Computed values

An O atom (of a hydroxyl; neighbours Zn at 2.03 Å (which has 4 O), Zn at 2.08 Å (4 O), Zn at 2.10 Å (4 O); H at 0.966 Å; 0.97 Å from the defect) at interstitial H (charge +1; as a hydroxyl; nearest metals Zn at 2.7 Å, Zn at 2.7 Å, Zn at 2.7 Å, Zn at 3.5 Å and In at 3.8 Å) in reduced-density amorphous InGaZnO4 (ρ = 5.24 g cm⁻³) was studied in r²SCAN ΔSCF (remark: a learned potential made the glass; without the cell's charged background, about 0.2 eV higher per unit of positive charge), where its core-level O 1s binding-energy shift (relative to its element's mean in the defect-free film) equals 1.88 eV.